crystal & symmetry & system & functional & result \\
\hline
Sr4Ir6O19 & I23 & - & DFT-r2SCAN & magnetization M 0.0 μB per atom \\
SrCu5P3 & Cmcm & wavelength: 633, thickness: 10 & DFT-r2SCAN & yellowness (b*) -6; C*ab 7; solar absorptance αs (flat surface) 53 %; light transmittance τv of a layer of thickness 10 nm under daylight illumination 38 %; spectral bandwidth of optical hyperbolicity 0.00 eV; polarization-dependent reflectance difference (633 nm) 23 points \\
CsPaO3 & Pm-3m, No. 221 & gap: own, wavelength: 589, thickness: 500 & DFT-r2SCAN & computed absorption onset relative to the band gap 0.58 eV; computed Kane energy at the minimum direct band gap 0.00 eV; 589 nm refractive index 2.25; optical anisotropy Δn (589 nm) 0.000 \\
SrGa4O7 & C2/c, No. 15 & - & Boltzmann equation in r²SCAN & wave-like tunneling fraction of the lattice thermal conductivity at 300 K from the Boltzmann transport equation with r2SCAN 8.82 %; ratio of maximum to minimum directional lattice thermal conductivity at 300 K from the Boltzmann transport equation with the r2SCAN functional 1.67; lowest principal lattice thermal conductivity at 300 K from the phonon Boltzmann equation with r2SCAN force constants 3.84 W m-1 K-1; mean relative phonon linewidth at 300 K (BTE, r2SCAN) 1.71 %; orientationally averaged κ_lat at 300 K from r2SCAN 4.87 W m-1 K-1 \\